Calculated properties

* barium cadmium chloride BaCdCl$_{4}$ (space group No. 125): r²SCAN+U, at the ground state's structure Ce(III) 5d level depth below E$_{C}$ (est.) 0.90 eV
* copper nickel vanadium oxide CuNiV$_{4}$O$_{12}$ (space group No. 5): hybrid DFT (HSE06) (remark: the magnetic order is undecided) magnetic moment per atom 0.17 μ_B/atom
* tin vanadium oxide SnV$_{4}$O$_{12}$ (space group No. 5), vanadium-site Si: the study of a defect (r²SCAN, along one configuration coordinate) Huang–Rhys parameter S of the defect center 14.1, room-temperature spectral width of the acceptor emission 0.668 eV
* AgCuCdSiTe$_{4}$ (space group No. 82): r²SCAN+rVV10 E$_{f}$ -0.20 eV atom⁻¹